Calculated properties

| crystal | symmetry | functional | vibrational free energy (50 K) [meV/atom] | vibrational free energy (100 K) [meV/atom] | vibrational free energy (200 K) [meV/atom] | vibrational free energy (298 K) [meV/atom] | vibrational free energy (600 K) [meV/atom] | vibrational free energy (1000 K) [meV/atom] |
|---|---|---|---|---|---|---|---|---|
| molybdic anhydride (MoO3) | Pc | r2SCAN | 76 | 75 | 66 | 50 | -32 | -194 |
| matlockite-type strontium bromide fluoride | P4/nmm | r2SCAN | 29 | 24 | 3 | -29 | -171 | -418 |
| Cs2PdCl4 | P4/mmm | r²SCAN+rVV10 | 23 | 16 | -12 | -51 | -215 | -491 |
| BiSbS3 | Pnma | r²SCAN+rVV10 | 29 | 24 | 1 | -32 | -177 | -428 |
| RbBe2P3O10 | C2/c | r2SCAN | 102 | 101 | 93 | 80 | 11 | -130 |
| Ca3MgFe2(CO3)6 | P-1 | r²SCAN+U | 103 | 102 | 94 | 80 | 7 | -139 |
| LiAlB14 | Imma | r2SCAN | 121 | 121 | 119 | 113 | 70 | -34 |
| Na2ZrSe3 | C2/m | r2SCAN | 25 | 21 | -1 | -35 | -181 | -434 |
| SrS4O13 | C2/c | r2SCAN | 97 | 95 | 84 | 68 | -14 | -171 |
| Rb3Mn2Cl7 | I4/mmm | r²SCAN+U+rVV10 | 22 | 15 | -11 | -49 | -210 | -483 |
| GaAl2N3 | Cc | r2SCAN | 92 | 92 | 87 | 78 | 19 | -112 |
| silicon(IV) selenide (SiSe2) | P2_1/c | r²SCAN+rVV10 | 40 | 35 | 15 | -14 | -144 | -375 |
| cobalt monoboride (CoB) | Pnma | r2SCAN | 78 | 77 | 71 | 59 | -11 | -159 |
| RbHf2(PO4)3 | R-3c | r2SCAN | 87 | 85 | 75 | 58 | -26 | -188 |
| strontium triarsenide (SrAs3) | C2/m | r²SCAN+rVV10 | 26 | 21 | -2 | -36 | -184 | -439 |
| AlGeSe3 | P-31m | r²SCAN+rVV10 | 33 | 29 | 11 | -18 | -150 | -384 |